Computed values

rev-vdW-DF2 gives Al1 B5 N6 [Amm2] (at p = 1 GPa) (remark: doubtful) a hole mass (harmonic mean over directions) of 1.152 m_e.

PW91 predicts that ordered Hf₀.₇₅Zr₀.₂₅O₂ [P-42m] ((001) plane strained biaxially by -0.5%) (remark: doubtful) has a hole mass (harmonic mean over directions) of 1.228 m_e.

GFN1-xTB (tight binding) predicts that ordered W₀.₅Mo₀.₅S₀.₂₅Se₁.₇₅ [P3m1] ((0001) plane strained biaxially by -0.5%) has a hole mass (harmonic mean over directions) of 1.244 m_e, an energy relative to the unstrained cell of 0.534 meV/atom and a mean in-plane stress, positive in tension of -0.917 GPa.

DFT (r2SCAN) predicts that BaSrZr2O6 [Imm2] (remark: doubtful) has a hole mass (harmonic mean over directions) of 2.374 m_e.

PBE+U predicts that O6 Pb1 Sr1 Ti2 [P4mm] (remark: doubtful) has a hole mass (harmonic mean over directions) of 1.504 m_e.

DFT (LDA) predicts that tritantalum pentanitride (Ta₃N₅) [Cmcm] ((001) plane strained biaxially by -3.6%) has a hole mass (harmonic mean over directions) of 0.495 m_e.

DFT (PBEsol) gives CsYCdSe3 [Cmcm] (+1.2% shear strain between [010] and [001]) a hole mass (harmonic mean over directions) of 0.445 m_e, an energy relative to the unstrained cell of 0.098 meV/atom and a shear stress of 0.089 GPa.

DFT (LDA) predicts that natisite-type Li₂TiGeO₅ (at p = 5 GPa) has a hole mass (harmonic mean over directions) of 1.398 m_e.

PW91 predicts that LiGaO2 [P4/mmm] (-1.6% uniaxial strain along [001]) (remark: doubtful) has a hole mass (harmonic mean over directions) of 1.174 m_e.

DFT (LDA) gives TlYTe2 [I4/mcm] (remark: doubtful) a hole mass (harmonic mean over directions) of 0.226 m_e.

DFT (r2SCAN) predicts that ordered Mg₀.₂Cd₀.₆Zn₀.₂Te [Cm] ((001) plane strained biaxially by +1%) has a hole mass (harmonic mean over directions) of 0.272 m_e, an energy relative to the unstrained cell of 1.009 meV/atom and a mean in-plane stress, positive in tension of 0.539 GPa.

DFT (LDA) gives Zn3In2Si3N8 [Pm] (-1% uniaxial strain along [100]) (remark: doubtful) a hole mass (harmonic mean over directions) of 0.820 m_e.

AM05 predicts that Al1 Bi1 O6 Sc2 [R32] has a hole mass (harmonic mean over directions) of 3.679 m_e.

revPBE predicts that baddeleyite (zirconium(IV) oxide) ((010) plane strained biaxially by +1.6%) (remark: doubtful) has a hole mass (harmonic mean over directions) of 2.661 m_e.

RPBE predicts that TiO2 [Fm-3m] (on the lattice of ZrO2) has a hole mass (harmonic mean over directions) of 0.569 m_e. Measurements on unstrained TiO2 (anatase, I41/amd) find a hole mass of 0.8 m_e (298 K).

optB88-vdW predicts that Al1 C2 Nb1 [P6₃mc] (remark: doubtful) has a hole mass (harmonic mean over directions) of 0.332 m_e.